Calculated properties

Calculations on spinel MnCr2O4 with r²SCAN yield a lead of the lowest order, collinear or not, over parallel spins of 48 meV per magnetic atom.